formula  symmetry  functional  E_surf [J m⁻²]
monoclinic BaSr7Zn8O16(010) surface  Pm, no. 6  r2SCAN  1.3
orthorhombic MnIr3Ga2(010) surface  Immm, no. 71  r2SCAN  1.9